Calculated properties

P-type carriers in KPrPdO3 [C2/m] was studied in DFT-HSE06, where its Seebeck coefficient S at T = 300 K and doping concentration 1e+18 cm⁻³ equals 751 μV K⁻¹, its Seebeck coefficient S at T = 300 K and doping concentration 1e+19 cm⁻³ equals 552 μV K⁻¹, its Seebeck coefficient S at T = 300 K and doping concentration 1e+20 cm⁻³ equals 354 μV K⁻¹ and its Seebeck coefficient S at T = 300 K and doping concentration 1e+21 cm⁻³ equals 152 μV K⁻¹.